Computed values

Crystal & Symmetry & System & Method & Remark & Formation energy per atom [eV/atom] & measured \\
\hline
Nb2Mo2S7Se & P3m1 & - & PBE+D3(BJ) & - & -1.05 & - \\
Hg₃SeTe₂ & P3m1, No. 156 & - & DFT-PBEsol & - & -0.15 & - \\
Ru3NiRh2Al6 & Cmmm & - & DFT-r2SCAN & - & -0.90 & - \\
half-Heusler HfCoBi & F4̄3m, No. 216 & - & MACE-MPA-0 (machine-learned potential) & - & -0.35 & - \\
CoCu₂Al₃ & P4/mmm, No. 123 & - & PET-OMat-S (machine-learned potential) & - & -0.34 & - \\
HfMoN2 & P-3m1 & - & PBEsol+SOC & - & -1.06 & - \\
Gd₃Y₂Zn₂ & P6₃/mmc, No. 194 & - & PBE+U & - & -0.12 & - \\
BZrN2Cl & I-4m2 & - & PET-MAD-S 1.6 (machine-learned potential) & - & -1.38 & - \\
CaBe2Ge2-type PrNi₂As₂ & - & - & DFT-PBE & - & -0.83 & - \\
LiSbS₂ & R3m, No. 160 & - & PET-MAD-S 1.6 (machine-learned potential) & - & -0.65 & - \\
Li₂SrNb₂O₇ & I4/mmm, No. 139 & - & MACE-MPA-0 (machine-learned potential) & - & -2.77 & - \\
Al3Ta3N8 & P-6 & - & DFT-PBE & - & -1.24 & - \\
rock-salt InN & Fm-3m & - & DFT (LDA) & doubtful: it includes the strain energy of another functional's geometry & -0.01 & InN (P63mc): formation enthalpy = -4.2 kcal/mol (298 K) \\
ZrGeO₄ (zirconium germanate) & P4/nbm, No. 125 & - & DFT-PBE & - & -2.51 & - \\
Ga₃P₂As & Cc, No. 9 & - & DFT-PBE & - & -0.39 & - \\
LaAlO₃ (LAO) & P3m1, No. 156 & - & DFT-PBEsol & - & -2.82 & LaAlO3 (perovskite, R-3c): formation enthalpy = -1801.6 kJ/mol (298 K) \\
TaWMoP₃ & P6̄m2, No. 187 & P6̄m2 site ordering, fraction of unlike pairs = 14% & DFT-r2SCAN & - & -0.70 & - \\
LiNbO3-type zinc metastannate & R3c, No. 161 & - & DFT-PBE & - & -1.55 & - \\
HfZrO₄ (HZO) & P2₁/m, No. 11 & - & DFT-PBEsol & doubtful: it includes the strain energy of another functional's geometry & -3.52 & - \\
Ge₂Sb₂O₅ & P3̄m1, No. 164 & - & DFT (LDA) & - & -0.86 & - \\
Ti₂PtZn & P4/mmm, No. 123 & - & MACE-MPA-0 (machine-learned potential) & - & -0.53 & - \\
ZrSnO₄ & Pc, No. 7 & - & DFT-PBE & - & -2.51 & - \\
CuIn₄ & C2/m, No. 12 & - & DFT-PBEsol & - & 0.08 & - \\
LiInB₂C₂ & P3̄m1, No. 164 & - & PET-OMat-S (machine-learned potential) & - & 0.01 & - \\
LiBaLaHf3O9 & P3m1 & - & MACE-MPA-0 (machine-learned potential) & - & -3.42 & - \\
Mo₂SeTe₃ & P3m1, No. 156 & - & MACE-MPA-0 (machine-learned potential) & doubtful: it includes the strain energy of another functional's geometry & -0.35 & - \\
YNiPdAl₃ & P6₃/mmc, No. 194 & - & PET-OMat-S (machine-learned potential) & - & -0.73 & - \\
In2CrF4 & I4/mmm & - & DFT-r2SCAN & - & -2.11 & - \\
ZrW₂N₃ & I4/mmm, No. 139 & - & SevenNet-0 (machine-learned potential) & - & -0.46 & - \\
HfTaC₂ & P4/mmm, No. 123 & - & PET-OMat-S (machine-learned potential) & - & -0.85 & - \\
SmLaCrGa₆ & F4̄3m, No. 216 & - & DFT-PBE & - & -0.46 & - \\
Sr2Ca2Ni3F14 & P-62m & - & PBE+U & - & -3.39 & - \\